With vdW-DF2, we obtain for CoFe8Ni2Pt5 [P-1, triclinic] (two widely spaced dopants) a mean density of states in a window of roughly ±0.4 eV centred on E_F of 0.939 states/eV per atom, a spin polarization P close to the Fermi level of -29.37 %, a net spin magnetization integrated over the cell of 52.12 μ_B and a maximum local spin moment of 2.749 μ_B.

Calculations on the (110) surface of Hf4PdCu [P4/mmm] (11.2 Å film) with HSEsol yield a mean density of states in a window of roughly ±0.2 eV centred on E_F of 0.529 states/eV per atom.

Calculations on ordered NaBr0.25I0.75 [Pm-3m, cubic] with r2SCAN meta-GGA yield a lattice constant a of 6.346 Å.

Calculations on Cd5STe3Se [Cm] with PET-MAD-S 1.6 (machine-learned potential) yield a B_0 of 49 GPa.